{"compound": "SrCa2MoO6", "space_group": "R3", "system": "gap: HSE06", "method": "the Bethe-Salpeter equation (on r2SCAN's bands)", "binding energy of the lowest singlet exciton by the Bethe-Salpeter equation [eV]": 1.474, "height of the first bright exciton above the lowest singlet [meV]": 505, "total oscillator strength of the first bright exciton [per nm³]": 0.20, "best-polarised oscillator strength of the first bright exciton [per nm³]": 0.6, "height of the lowest singlet exciton above the lowest triplet [meV]": 332.2}